Calculated properties

| formula | space group | case | method | cleavage energy per unit area [meV/Å²] | tensile surface stress τ averaged over in-plane directions [N/m] |
|---|---|---|---|---|---|
| Pd2Se3 (010) | Cmcm | 2 Se termination above Se | r2SCAN+rVV10 | 21.1 | 0.1 |
| vivianite (Fe3(PO4)2·8H2O) | - | (010) slab, 2 H termination above 2 O and 2 H | r2SCAN+U+rVV10 | 40.7 | -0.3 |
| TaSe2 (0001) | R-3m | Se termination above Ta | r2SCAN+rVV10 | 24.0 | -0.2 |
| C8H16FeN4Na2O4S2 (001) | P21/c | 2 H (out of CH2) termination above C (out of CH2), H, H, HN, H, H, CO, C, S, HO, N, C, Na2Fe, C, N, HO, S, C, CO, H, H, HN, H, H, CH2, CH2 and H | r2SCAN+rVV10 | 26.7 | 0.0 |